First-principles data

GGA-PBE predicts that Sr2CoMoO6 (space group Fm-3m) has a total magnetic moment per atom of 0.30 μB per atom.

GGA-PBE predicts that Mn3 Sn2 V3 (space group No. 6) (-2% uniaxial strain parallel to [010]) (remark: doubtful) has a total magnetic moment per atom of 0.56 μB per atom.

LDA predicts that Na2 O1 Sb2 Ti2 (space group No. 139) (+3.6% (110) biaxial strain) has a total magnetic moment per atom of 0.00 μB per atom.

PBE+U gives K3 Mn1 O17 Ti7 (space group No. 8) a total magnetic moment per atom of 0.14 μB per atom.

GGA-PBEsol predicts that Cr1 Hf4 N5 (space group No. 87) (-3% (001) biaxial strain) (remark: doubtful) has a total magnetic moment per atom of 0.18 μB per atom.

GGA-PBEsol gives Br6 Os1 Tl2 (space group No. 225) (cell parameters taken from K2OsBr6) a total magnetic moment per atom of 0.22 μB per atom.

GGA-PBE gives Fe1 Mn1 Ni1 Pd1 (space group No. 47) a total magnetic moment per atom of 1.83 μB per atom.

WC gives Bi1 Na1 O6 Ru2 (space group No. 146) a total magnetic moment per atom of 0.36 μB per atom.

GGA-PBEsol gives PrAg2Si2 (space group I4/mmm) a total magnetic moment per atom of 0.43 μB per atom.

GGA-PBEsol predicts that ScLaBiFeO6 (space group R3) (-1.5% uniaxial strain along [0001]) (remark: not the ground state) has a total magnetic moment per atom of 0.50 μB per atom.

GGA-PBEsol gives Ti3Fe5 (space group Im-3m) a total magnetic moment per atom of 0.54 μB per atom.

LAK gives Br2 Mo1 N2 Te1 (space group No. 187) (remark: doubtful) a total magnetic moment per atom of 0.10 μB per atom.

LDA predicts that Mo1 Re1 Te4 (space group No. 187) has a total magnetic moment per atom of 0.03 μB per atom.

r²SCAN predicts that Ag1 O1 Ru1 S1 (space group No. 160) has a total magnetic moment per atom of 0.25 μB per atom.

GGA-PBE gives murdochite-type Ni6MnO8 (-1.5% uniaxial strain parallel to [110]) (remark: not the ground state) a total magnetic moment per atom of 0.90 μB per atom.

WC gives B2 Co1 Fe2 Ni1 (space group No. 8) a total magnetic moment per atom of 0.89 μB per atom.

GGA-PBE gives CoPt (space group Pm-3m) a total magnetic moment per atom of 1.16 μB per atom. Experiment gives CoPt (L1_0, P4/mmm) a saturation moment per atom of 0.95 μB (sample only partially ordered, neutron diffraction).

AM05 predicts that Ni1 Pd1 (space group No. 166) (at p = 3 GPa) has a total magnetic moment per atom of 0.53 μB per atom.

r²SCAN gives Co2Cr3O8 (space group P63mc) a total magnetic moment per atom of 0.31 μB per atom.

revPBE gives a sheet of CrFeBr6 (-1.6% biaxial strain in its plane) (remark: not the ground state) a total magnetic moment per atom of 1.00 μB per atom.

r²SCAN predicts that Ba1 Co1 F6 Ni1 (space group No. 9) has a total magnetic moment per atom of 0.11 μB per atom.

vdW-DF2 predicts that O4 V1 W1 (space group No. 65) (alternating spin-up and spin-down (001) planes) has a total magnetic moment per atom of 0.00 μB per atom.

TPSS gives Re1 S4 Sn1 (space group No. 156) a total magnetic moment per atom of 0.14 μB per atom.

PBE+U predicts that Co3 Cr2 O8 Zn1 (space group No. 5) has a total magnetic moment per atom of 0.00 μB per atom.

GGA-PBE gives Co2 Fe4 Ni1 Pt1 (space group No. 12) ((001) plane strained biaxially by +2%, remaining dimensions unchanged) a total magnetic moment per atom of 1.87 μB per atom.

GGA-PBE gives EuSrO2 (space group P2/m) (+3.6% uniaxial strain along [001], other dimensions held) a total magnetic moment per atom of 1.75 μB per atom.

PBEsol+U gives Ba1 Mn2 O6 Sr1 (space group No. 187) (alternating spin-up and spin-down (0001) planes) a total magnetic moment per atom of 0.00 μB per atom.

r²SCAN predicts that Bi2AlFeO6 (space group R3) has a total magnetic moment per atom of 0.50 μB per atom.

GGA-PBE gives S4 V1 W1 (space group No. 14) (at p = 5 GPa) a total magnetic moment per atom of 0.50 μB per atom.

GGA-PBE gives Co2 Ni1 Pd1 Pt2 (space group No. 12) (at p = 1.5 GPa) a total magnetic moment per atom of 0.93 μB per atom.

GGA-PBE gives Ni1 O4 W1 (space group No. 13) a total magnetic moment per atom of 0.33 μB per atom.

PBE+U predicts that Ba1 Fe1 O5 Y2 (space group No. 127) has a total magnetic moment per atom of 0.44 μB per atom.